We ran r²SCAN+rVV10 on a RuO2(101)/PbZr0.5Ti0.5O3(001)/RuO2(101) capacitor (P4mm film, O-terminated electrodes) under short-circuit conditions (11 cation planes thick, ending in (Zr,Ti)O2, ordered alloy, rutile RuO2 strained to fit the film, abrupt single-domain model, planes counted from the interface that the polarization points away from) (remark: not checked against measurements; the electrode is strained by up to 5.5%; an electrode reconstructed) and found that its average Bader charge of the cations in cation plane 7 is 2.47 e, its average Bader charge of the cations in cation plane 8 is 1.40 e, its average Bader charge of the cations in cation plane 9 is 2.46 e, its average Bader charge of the cations in cation plane 10 is 1.36 e and its average Bader charge of the cations in cation plane 11 is 2.43 e.
When conversion of the ring species cyclo[CH(O)CHCHCH2CHCH]* to cyclo[CH(O)CHCHCHCHCH]* with release of H* onto Rh(100) is calculated with harmonic transition-state theory on rev-vdW-DF2 (remark: this method missed its lab check on barriers), the lg(k_fwd/s⁻¹) at 200 °C is 9.5, the lg(k_fwd/s⁻¹) at 300 °C is 10.2, the lg(k_fwd/s⁻¹) at 400 °C is 10.7 and the log10 of the backward rate constant in site⁻¹ s⁻¹ at 300 °C and unit coverages is 4.3.
We ran rev-vdW-DF2 on an ordered monolayer of the carboxylic acid C13H23F3O2 (R-COOH → RCOO* + ½ H2, R = 12,12,12-trifluorododecyl) on bare W(110) surface (surface density 4.04 molecules per nm², 2 in each cell) (remark: this kind of calculation missed its lab check; a carboxylate has bent over, and binds through its carbon too) and found that its adlayer thickness from the outermost atom of the uncoated surface to that of the adsorbates, disregarding hydrogen is 15.0 Å.
We ran r²SCAN+rVV10 on the reaction O-H* + Ta(NtBu)(NMe2)3 → O-Ta(NtBu)(NMe2)2* + HNMe2 (first ligand exchange) on α-cristobalite SiO2(101) with 4.9 single silanols per nm² (1.63 nm² cell) (remark: charges from the smooth valence density) and found that its QTAIM charge on the reacting O atom at the transition state is -1.51 e, its QTAIM charge on the reacting H atom at the transition state is 0.58 e, its QTAIM charge on the reacting Ta atom at the transition state is 2.41 e and its QTAIM charge on the reacting N atom at the transition state is -1.27 e.
When the amorphous phase of Ni60Al15C25 (liquid-quenched, initial magnetic moments all aligned) is calculated with PBEsol (remark: some light atoms bonded to each other; a learned potential made the glass), the mean local moment magnitude is 0.00 μ_B and the largest atomic moment (magnitude) is 0.00 μ_B.
When perovskite-phase SrZrO3 with Ta occupying 1 of the Zr sites and N occupying 1 of the O sites in 8 formula units (minimum-energy configuration among those sampled, fully optimized, P1 symmetry, a ≤ b ≤ c in pseudocubic notation, monodomain, clamped-cell response at 0 K) is calculated with LDA (remark: the same calculation in r2SCAN+rVV10 missed its lab check; the cell is polar, so this may be a frozen ferroelectric's response), the lowest eigenvalue of ε(0) is 33.0, the middle eigenvalue of ε_static is 35.7 and the ε_static (largest eigenvalue) is 40.0.
We ran r²SCAN+rVV10 on an isolated F atom on a suspended pristine bilayer of hexagonal SiO2 (atom at the site where it lands) and found that its max. harmonic vib. freq. of the guest (frozen host) is 726 1/cm, its 2nd highest harmonic vibrational frequency of the guest (sheet fixed) is 236 1/cm and its guest harmonic frequency ω (mode 3 in descending order, sheet held stationary) is 227 1/cm.
When an ordered monolayer of the carboxylic acid C13H26O2 (R-COOH → RCOO* + H*, R = dodecyl, H* on a surface anion) on clean wz-ZnO(10-10) surface (surface density 2.98 molecules per nm², 1 in each cell) is calculated with BEEF-vdW on rev-vdW-DF2 geometries (remark: not checked against measurements), the average reaction energy per adsorbate (uncoated surface and gas as reference, negative = favourable) is -2.94 eV.
We ran r²SCAN+rVV10 on the band of the Hf-N stretch of N bonded to two C and Hf (mixed with the rock of CH3 bonded to C; skeletal bend at N bonded to two C and Hf; one mode per cell) at the reacting site after the step Si-H* + Hf(NEt2)4 → Si-Hf(NEt2)3* + HNEt2 on H-terminated Si(100)-(2×1) (one H per dimer atom) (lateral cell size 1.2 nm²) (remark: the product may have lower forms) and found that its harmonic frequency is 458 1/cm and its vibrational wavenumber in the harmonic approximation with hydrogen exchanged for deuterium is 408 1/cm.
When substitutional Cd on the Mg site in Mg1 O1 (charge +1, spin 1/2, about D2h symmetry, nucleus: O with 5 Mg at 2.09 to 2.15 Å and 1 Cd at 2.17 Å, 3.04 Å from the atom with the most spin, mean of 2 alike) is calculated with r²SCAN on HSE06 geometries (remark: in a test radical the isotropic part was over 25% off the all-electron value), the isotropic part of the ¹⁷O hyperfine tensor is -23.2 MHz and the anisotropic ¹⁷O hyperfine coupling constant b (A∥ = a + 2b) is -23.0 MHz.
We ran PBEsol ΔSCF on HSE06 geometries on a Ge atom (bonded to 4 Si at 2.41 to 2.62 Å; 3.5 Å from the defect's centre; 6.4 Å into the Si0.75Ge0.25 from the other interface) at a Ge vacancy (charge -2; 7.6 Å into the Si0.75Ge0.25 from the interface) in a stack of fully strained Si0.75Ge0.25 on Si(001) (remark: atoms' shifts narrowly missed their lab check; one small model of the interface) and found that its Ge 2p XPS chemical shift relative to the average binding energy inside defect-free Si0.75Ge0.25 is -0.74 eV, its germanium 2p chemical shift excluding final-state screening, referred to the average photoemission line inside the Si0.75Ge0.25 without the defect is -0.67 eV and its Ge 2p final-state shift vs. the average peak position in the interior of the pristine Si0.75Ge0.25 is -0.07 eV.
We ran B3LYP-D4/C-PCM on the aqueous cleavage of the Si-O bond of Si(OH)F2-OH by two HF (3 further explicit waters, etchant at 1 mol/L, its parts already together, associative path) (remark: this method missed its lab check) and found that its free energy difference at 25 °C between the two points that fix the ωB97M-V barrier (upper minus lower) is 41.1 kJ/mol.
We ran r²SCAN with semicore states on an O atom (bonded to 1 Ga and 2 Zn at 1.80 to 1.90 Å) in amorphous Ga-Zn oxide (Ga:Zn = 1:5) (defect-free, quenched sample 3) (remark: such values missed their lab check; a learned potential made the glass) and found that its nuclear quadrupole coupling constant C_Q of ¹⁷O is 4.52 MHz.
We ran r2SCAN on a freestanding 1.94 nm (10-10) film of Al3 Ir1 (P6_3/mmc) (16 atomic layers, Al-terminated on both sides, T = 300 K, transport along [0001]) (remark: not checked against measurements; partly reconstructed from the ideal cut) and found that its ballistic conductance per width G/W at -0.2 eV relative to the Fermi level is 5.53 G₀/nm, its ballistic conductance per width G/W at -0.1 eV relative to the Fermi level is 5.11 G₀/nm, its ballistic conductance per width G/W at +0.1 eV relative to the Fermi level is 4.28 G₀/nm and its ballistic conductance per width G/W at +0.2 eV relative to the Fermi level is 4.13 G₀/nm.
When heavily Se-doped In2O3 (Ia-3) with 2.08% substitution on the O sublattice (9.5×10²⁰ cm⁻³) (without spin-orbit coupling, periodic arrangement of neutral dopant atoms, undoped bulk r2SCAN cell dimensions) is calculated with LAK on r²SCAN geometries (remark: not checked against measurements), the calculated mean energy of the second-lowest impurity band in the gap above the valence band edge is 0.72 eV, the calculated onset of the second-lowest impurity band in the band gap above the VBM is 0.70 eV, the calculated second-lowest in-gap impurity-band top, E − E_VBM is 0.74 eV, the filling of the second-lowest impurity band in the gap is 100 %, the Se character of the second-lowest impurity band in the band gap is 29 % and the Se neighbor projection of the second-lowest in-gap impurity band is 7 %.
When a substitutional Sc impurity in Ta (Im-3m) is calculated with r2SCAN, the net Bader charge of scandium is 1.36 e, the local magnetic moment on Sc is 0 μ_B, the relaxation volume ΔV_rel is 3.8 Å3 and the minimum Sc-Ta distance is 2.93 Å.
We ran r²SCAN+rVV10//rev-vdW-DF2 on Mo(N(CH3)2)4 adsorbed on Mo(110) precovered with 14.3 Al per nm² (simulation cell of 1.75 nm² in the surface plane) (remark: the same calculation in rev-vdW-DF2 missed its lab check on clean surfaces; an adsorbed state may be short-lived; it binds differently on the clean surface) and found that its change in adsorption energy relative to the clean surface (positive = weaker binding) is 3.31 eV.
When gaseous LiMe (name: methyllithium) is calculated with binary-encounter-Bethe (BEB) theory on G0W0 levels//ωB97X-D3(BJ) (remark: not checked against measurements), the total electron-impact ionization cross section at 50 eV is 6.70 Å², the total electron-impact ionization cross section at 70 eV is 6.59 Å², the total electron-impact ionization cross section at 100 eV is 6.06 Å², the total electron-impact ionization cross section at 200 eV is 4.47 Å², the total electron-impact ionization cross section at 500 eV is 2.49 Å² and the total electron-impact ionization cross section at 1000 eV is 1.48 Å².
When an O atom (neighbours Ga at 1.85 Å (which has 4 O), Ga at 1.90 Å (3 O), Ga at 1.93 Å (4 O); 2.2 Å from the defect) at an O vacancy (charge 0; the missing O was bonded to 4 Ga; nearest metals Ga at 1.8 Å, Ga at 2.1 Å, Ga at 2.3 Å, Ga at 2.3 Å and Ga at 3.2 Å) in amorphous InGaO_x (In/Ga = 1/2) is calculated with r²SCAN with a full core hole (remark: such values missed their lab check; a learned potential made the glass), the O K-edge absorption onset shift relative to the same atom without the defect is 0.08 eV and the defect-induced shift of the same atom's O K-edge absorption centroid is -0.12 eV.
We ran PBEsol on HSE06 geometries on substitutional Hf on the Al site neighboring substitutional Hf on the Al site in Al1 N1 (charge +1, spin 1/2, about Cs symmetry, nucleus: Al with 4 N at 1.88 to 1.89 Å, 3.19 Å from the atom with the most spin, mean of 2 alike) (remark: the isotropic part lacks core polarization) and found that its ²⁷Al isotropic hyperfine coupling constant is 16.4 MHz and its ²⁷Al anisotropic hyperfine constant b (A∥ = a + 2b) is 0.77 MHz.
We ran harmonic transition-state theory on optB88-vdW//rev-vdW-DF2 on the dissociation of adsorbed CH3OH into adsorbed CH3O and H on CH3-precovered Ru(0001) (5.9 CH3 per nm²) (simulation cell of 1.02 nm² in the surface plane) (remark: the same calculation in rev-vdW-DF2 missed its lab check on clean surfaces' barriers; any barrier to entering the layer is left out) and found that its log10 of the reactive sticking coefficient at 300 °C, neglecting site blocking by the layer is -1.6.
When substitutional Pb on the Cd site in Cd1 Te1 is calculated with DD-RSH-CAM (remark: a further charge may be stable; a charge may not be stable), the highest stable defect charge state is 2 e.
We ran r²SCAN with HSE06 band edges on substitutional Pt on the Li site in ferroelectric LiNbO3 (remark: spin-orbit coupling matters here, and is left out; less sure for a partly filled d or f shell; the host's gap is unsure) and found that its transition level (3+/1+) above E_v is 3.31 eV, its transition level (3+/1+) below E_c is 1.72 eV, its transition level (1+/1−) above E_v is 3.36 eV and its transition level (1+/1−) below E_c is 1.67 eV.
We ran r2SCAN on Ga1 Sb1 (F-43m) (compression ∥ [111], all other σ_ij = 0) (remark: past the first instability in r2SCAN) and found that its shortest Ga–Sb bond length at peak stress among bonds present in the unstrained crystal is 2.54 Å and its length of the longest original Ga–Sb bond at the stress maximum is 2.67 Å.
We ran r²SCAN+rVV10//rev-vdW-DF2 on the surface reaction SiIOH_ads → OH_ads + SiI_ads on Mo5Si3(110), Si termination (remark: not checked against measurements) and found that its reaction energy with each species adsorbed separately is 0.10 eV.
When an O atom (bonded to 2 Ga and 1 Zn at 1.88 to 2.00 Å) in amorphous GaZnO_x (Ga/Zn = 1/1) (non-defective cell, melt-quench realization 7) is calculated with LAK on r²SCAN geometries (remark: such values missed their lab check; a learned potential made the glass), the nuclear quadrupole coupling constant C_Q of ¹⁷O is 3.89 MHz.
When t-phase HfO2 (P42/nmc) doped with 12.5% La (cation-site basis) and 6.25% F (anion-site basis) (σ = 0, single SQS configuration, Hf28La4O60F4) is calculated with r²SCAN+rVV10 (remark: not checked against measurements; the tetragonal cell is distorted, and is tetragonal only on average), the one third of the trace of the optical dielectric tensor is 4.59.
When the RC for gas-phase oxidative addition of HI at Ir(Me-amd)(CO) (→ IrH(Me-amd)I(CO)) (singlet; Me-amd: N,N'-dimethylacetamidinate) is calculated with ωB97M-V//ωB97X-D3(BJ) (remark: not checked against measurements), the H − H(separated reactants) at 298 K is -109.2 kJ/mol.
When an ordered monolayer of the carboxylic acid C7H6O2 (R-COOH → RCOO* + H*, R = phenyl, H* on a surface anion) on clean rutile GeO2 (110) surface (surface density 2.8 molecules per nm², 1 in each cell) is calculated with rev-vdW-DF2 (remark: this kind of calculation missed its lab check; sensitive to the slab's thickness; such tilts were far too large), the tail-group tilt (from surface normal) is 13 deg.
When Al(CH3)I* → Al(CH3)* + I* on Al/Cu-terminated θ-CuAl2(101) is calculated with rev-vdW-DF2 (remark: this method puts whole depositions too far uphill), the reaction energy with each species adsorbed separately is -0.13 eV.
When the reaction Pt(CH3)3(Cp)* → Pt(CH3)2(Cp)* + CH3* on Si-terminated PtSi(011) (axes b < a < c) precovered with 3.8 CH3 per nm² (simulation cell of 1.58 nm² in the surface plane) is calculated with RPBE//rev-vdW-DF2 (remark: the saddle is mainly another motion than the bond's breaking; it binds differently on the clean surface), the change in apparent activation energy relative to the clean surface, both measured from the gas phase is 0.46 eV.
We ran HSE06 on interstitial vanadium diffusion in rutile SnO2 (path: the lowest for long-range travel along one line, charge +4) (remark: the supercell may bias an open shell's anisotropy; not checked against measurements) and found that its strain derivative of the migration barrier for biaxial strain in the (001) plane (tensile positive) is -67 meV/% and its strain derivative of the migration barrier for uniaxial stress along [100] (tensile strain positive) is -14 meV/%.